Computed values

compound & space group & system & method & result \\
\hline
Li3ScAs2Mo2O14 & P-1 & - & MACE-MPA-0 (machine-learned potential) & Voigt–Reuss–Hill shear modulus 35.59 GPa; isotropic Young's modulus in the Voigt–Reuss–Hill (VRH) scheme 90.69 GPa; Hill-averaged Poisson ratio 0.274; aggregate compressional wave velocity V$_{P}$ 5.482 km s⁻¹; polycrystalline shear wave velocity 3.058 km s⁻¹; Debye temperature (elastic) 436.5 K \\
Hf$_{2}$SnSiO$_{8}$ & #119 & +4.5% biaxial strain in the (100) plane & MACE-MPA-0+D3(BJ) (machine-learned potential) & atomic volume 12.8 Å3/atom \\
ordered Sn$_{0.5}$Ge$_{2.5}$N$_{4}$ & #6 & -3.6% biaxial strain in the (001) plane, other dimensions held & DFT (PBEsol) & strain energy per atom 36.57 meV atom⁻¹; average in-plane stress (tensile positive) -12.84 GPa \\
MoCSi & #107 & - & PET-OMAD-S (machine-learned potential) & elastic constant C$_{11}$ 292.9 GPa; elastic constant C$_{12}$ 46.69 GPa; elastic constant C$_{13}$ 39.87 GPa; elastic constant C$_{33}$ 267.9 GPa; elastic constant C$_{44}$ -16.64 GPa \\